Simulation summary

| Crystal | Space group | System | Theory | Result |
|---|---|---|---|---|
| SnAl2ZnN4 | Pm, no. 6 | - | SOGGA11 | hole conductivity effective mass (directional harmonic mean) 0.594 m₀; arithmetic mean of the Voigt and Reuss shear moduli 82.05 GPa; modulus of elasticity (Hill average) 212.4 GPa; ν (Hill average) 0.294; longitudinal sound speed in the polycrystalline material 7.395 km/s |
| Cd2Zn4Se3Te3 | P3m1 | - | MS-B86bl | ΔE_f -0.5 eV per atom |
| ordered NaBr0.5I0.5 | Imma, no. 74 | - | evGW0@r2SCAN | calculated bandgap 6.3 eV |
| Hf2ZrSe4Te2 | P-3m1 | +0.5% biaxial strain in the (0001) plane | r2SCAN+D3(BJ) | cell volume per atom 27 Å^3/atom |